Calculations on tetragonal Hf2VPt9 intermetallic (space group P4/mmm, No. 123) with r2SCAN yield a magnetisation μ0M of 0.10 T and an electron spin polarisation at εF of 36 %.